Crystal, System, Theory, Remark, ¹⁷O C_Q [MHz], Asymmetry parameter η of the electric field gradient tensor
low-density amorphous structure of InGaZnO₄ at 4.75 grams per cubic centimetre, "O atom (neighbours Ga at 1.88 Å (which has 4 O), In at 2.07 Å (5 O), In at 2.12 Å (5 O); 2.76 Å from the defect) at an O vacancy holding one H (charge +1; as H on metal; the missing O was bonded to 2 Ga and 1 Zn; nearest metals Zn at 2.0 Å, Ga at 2.5 Å, Ga at 3.3 Å, In at 3.6 Å and In at 3.7 Å)", DFT (r2SCAN), such values missed their lab check; a learned potential made the glass; includes a lasting rearrangement of the glass, 5.46, 0.46